Crystal & Functional & Remark & Computed Tauc band gap [eV] \\
\hline
a-Ge35Sb13Se52 (at.%) & r²SCAN with HSE06's shift & a learned potential made the glass; this method failed a lab check: Tauc gap, between like materials & 1.163 \\